* S-segregated Σ5(210) GB of Cu (2-fold cell, interstitial position 1): PET-MAD (a learned potential) grain boundary segregation energy per defect -0.799 eV, grain boundary excess volume 0.784 Å
* a Σ7 twist (0001) grain boundary in Ru with C for its tight atom: PET-MAD (a learned potential) grain boundary segregation energy per defect 0.0219 eV, grain boundary excess volume 0.373 Å
* a Σ5(310) grain boundary in Mo with C in hole 2, in a 3-fold cell: PET-MAD (a learned potential) grain boundary segregation energy per defect -2.17 eV, grain boundary excess volume 0.275 Å
* (10-14) grain boundary in ruthenium with one oxygen atom in each of interstices 1, 2 and 3: PET-MAD (a learned potential) grain boundary segregation energy per defect -1.30 eV, γ_GB -0.693 J/m², grain boundary excess volume 0.954 Å
* a Σ3(111) grain boundary in Cu with C in hole 1 and its roomy atom taken out and its tight atom taken out, in a 3-fold cell: PET-MAD (a learned potential) grain boundary segregation energy per defect -0.363 eV, γ_GB 1.26 J/m², grain boundary excess volume 1.02 Å
* Σ7 twist (0001) grain boundary in Ru with S in hole 2 and its roomy atom taken out: PET-MAD (a learned potential) grain boundary segregation energy per defect -1.73 eV, γ_GB 0.657 J/m², grain boundary excess volume 0.396 Å
* Σ27(552) grain boundary in Mo with its roomy atom taken out and S for its tight atom: PET-MAD (a learned potential, grain ang: 18, relaxed ang: 14) grain boundary segregation energy per defect -1.62 eV, grain boundary excess volume 0.928 Å
* Σ9(221) Cu grain boundary with the atom at the compressed site removed: PET-MAD (a learned potential) grain boundary segregation energy per defect -1.19 eV, γ_GB 0.873 J/m², grain boundary excess volume 0.251 Å
* Σ17(410) GB in Mo with B occupying interstitial position 1: LDA (Quantum ESPRESSO, on a learned potential's structure) grain boundary segregation energy per defect -3.76 eV, γ_GB 0.588 J/m²
* Σ13(320) Mo grain boundary with S and C at interstitial sites 1 and 2, respectively: r2SCAN meta-GGA grain boundary segregation energy per defect -2.43 eV, γ_GB -0.21 J/m², grain boundary excess volume 0.578 Å, RA product 1.071 fΩ m²
* a Σ3(111) grain boundary in Cu with Si for its roomy atom and its tight atom taken out, in a 3-fold cell: r2SCAN meta-GGA grain boundary segregation energy per defect -0.142 eV, γ_GB 0.89 J/m², grain boundary excess volume 1.21 Å, RA product 0.3951 fΩ m²
* B-doped Rh Σ13(510) GB (B_i at site 3 + B_Rh at the tight site): PET-MAD (a learned potential) grain boundary segregation energy per defect -0.943 eV, grain boundary excess volume 0.545 Å